gaseous SiHCl2, name: dichlorosilyl radical
functional: ωB97X-D3(BJ)
q_Hirshfeld(Si): 0.28 e
q_Hirshfeld(H): -0.05 e
Hirshfeld charge q(Cl) per atom: -0.11 e
Hirshfeld ρ_s(Si): 0.71
Hirshfeld ρ_s(H): 0.08
Hirshfeld spin on each Cl: 0.10

Si, Ga_Si-Al_Si pair, charge -1, spin 1/2, about C3v symmetry, nucleus: Ga with 3 Si at 2.37 Å and 1 Al at 2.60 Å, part of the defect and with the most spin
functional: PBEsol on HSE06 geometries
spin density integrated over the atom's Voronoi cell: 0.218 electrons

tetragonal (P42/nmc) ZrO2 with Si on 12.5% of the cation sites, with the dopants clustered on neighbouring sites, stress-free, Zr28Si4O64 cell
functional: r²SCAN+rVV10
remark: the tetragonal cell is distorted, and is tetragonal only on average
mean net Bader charge of Si: 3.31 e
mean net Bader charge of Zr: 2.70 e
mean net Bader charge of O: -1.39 e

thermal ALD cycle MoCl4 / purge / SiH(CH3)3 / purge for Mo on Mo(110), doses: 10 Pa for 2 s then 100 Pa for 10 s, with 5 s purges
functional: a mean-field microkinetic model on RPBE//rev-vdW-DF2 (worse than guessing on published processes)
remark: this model missed its lab check; saturation is unsure, as dense layers rebuild the surface; no growth of Mo, with solid C favoured; that may be false, as this functional puts deposition too far uphill
net Mo atom uptake per ALD cycle at 300 °C: 0.00 atoms/nm²
net Mo atom uptake per ALD cycle at 400 °C: 0.00 atoms/nm²

a-InGaZnO4 obtained at a quenching rate of 270 K ps⁻¹, Ga atom (bonded to 5 O; 3.36 Å from the defect) at an O vacancy (charge +2; the missing O was bonded to 2 Ga and 1 Zn; nearest metals Ga at 2.1 Å, Ga at 2.7 Å, Zn at 2.7 Å, Ga at 3.4 Å and Zn at 3.9 Å)
functional: LAK on r²SCAN geometries
remark: such values missed their lab check; a learned potential made the glass
⁷¹Ga quadrupolar coupling constant C_Q: 10.3 MHz

AlN(0001) with every outermost Al atom capped, 75% by NH2 and 25% by NH3, reaction N-H* + Mo(NtBu)2(NMe2)2 → N-Mo(NtBu)2(NMe2)* + HNMe2 (Mo(NtBu)2(NMe2)2 = bis(tert-butylimido)bis(dimethylamido)molybdenum), lateral cell area: 1.00 nm²
functional: ωB97M-V//r²SCAN+rVV10
remark: r2SCAN+rVV10 missed its lab check on barriers; a lower path may exist; crowded by its periodic images; the polar slab has an unscreened field
activation barrier relative to the adsorbed state: 1.25 eV

ZrO2:Ba (Pca2₁, 3.12% cation-site substitution, 1.56% of O sites vacant for charge balance), polar-phase (001) in-plane lattice, ε_∥ = +2%, this phase in its lowest-energy epitaxial orientation, single quasirandom Zr31BaO63 supercell
functional: r²SCAN+rVV10
remark: not checked against measurements
smallest of the three pseudocubic lattice parameters: 5.010 Å
b_pc (a_pc ≤ b_pc ≤ c_pc): 5.164 Å
largest pseudocubic lattice parameter: 5.397 Å

bare Cu(111), reaction C5H7O2* + H2 → Hacac + H* at a full inhibitor layer of acetylacetone (enol) (bound by Hacac → C5H7O2* + ½ H2; 2.7 per nm²), 1.48 nm² cell
functional: rev-vdW-DF2//r²SCAN+rVV10
remark: r2SCAN+rVV10 missed its lab check on layers' densities and losses
E_TS relative to the separated reactants: 0.52 eV
greatest barrier out of a local minimum on the reaction path: 0.46 eV
reaction energy before product desorption, relative to the separated reactants: 0.03 eV
reaction energy from the separated reactants to the separated products: 0.32 eV
energy cost of desorbing the volatile by-product: 0.30 eV

gas-phase reaction Cu4I4 → 4 CuI
functional: r²SCAN-D4//PBE0-D3(BJ)
remark: not checked against measurements
heat of dissociation at 298 K: 775.9 kJ/mol

zinc-blende SiC, H_i-C_Si pair, charge-state-specific ground-state geometry
functional: hybrid DFT (HSE06)
remark: not checked against measurements
charge-state +1 relaxation volume, Fermi level pinned to the valence band edge: -3.7 Å^3
trace of the relaxation volume tensor for q = +1, E_F at the CBM: -4.1 Å^3
change in formation energy per unit tensile biaxial strain in the (001) plane for charge state +1 with the Fermi level at the valence band maximum: 71 meV/%
rate of change of the formation energy with uniaxial-stress tensile strain along [110], q = +1, Fermi energy at the valence band edge, lowest value over orientations: -41 meV/%
formation energy change per unit tensile strain under [110] uniaxial stress, highest value over orientations, q = +1, E_F at the valence band maximum: 116 meV/%

amorphous mixed oxide of indium, gallium and zinc in the atomic proportions 2:1:1, Zn atom (bonded to 4 O; 3.49 Å from the defect) at an O vacancy (charge +2; the missing O was bonded to 2 Ga and 1 Zn; nearest metals Zn at 2.0 Å, Ga at 2.2 Å, Ga at 2.3 Å, Ga at 2.5 Å and Ga at 3.3 Å)
functional: DFT (r2SCAN)
remark: not checked against measurements; a learned potential made the glass; without the cell's charged background, about 0.2 eV higher per unit of positive charge; with the core hole its sign may differ
Zn 1s binding energy shift without final-state effects, relative to the Zn average in the defect-free film: 0.36 eV
defect-induced initial-state shift in the Zn 1s binding energy of the same atom: 0.17 eV

one Bi atom on free-standing monolayer graphene with a pore from four removed atoms (one C and its three nearest neighbours) edged by 6 atoms each bearing one H
functional: RPBE on r²SCAN+rVV10 geometries
remark: not checked against measurements
through-sheet diffusion barrier from where the atom lands: 1.12 eV
energy barrier for passing through the monolayer from its lowest-energy site: 1.55 eV